Computed values

[ωB97M-V/C-PCM//B3LYP-D4] aqueous reaction in which H₂O₂ oxidizes the silicon–silicon bond of Si(OH)₂-Si on an edge of the hydrogen-capped ten-silicon cage representing the silicon (100) face, 3 additional explicit water molecules, 1 M etchant, stepwise oxidation (remark: this method missed its lab check; the change with temperature is unreliable): base-10 logarithm of the per-bond Eyring rate in s⁻¹ at 80 °C and an etchant concentration of 1 mol L⁻¹ = -1.5
[PBE0-D3(BJ)/SMD//B3LYP-D4] the aqueous cleavage of the Si-O bond of Si(OSiH3)(OH)2-OSiH3 (a cluster model of SiO2) by water (helped by NH3), 3 further explicit waters, etchant at 1 mol/L, associative path (remark: this method missed its lab check; the change with temperature is unreliable): base-10 logarithm of the per-bond Eyring rate in s⁻¹ at 80 °C and an etchant concentration of 1 mol L⁻¹ = 1.4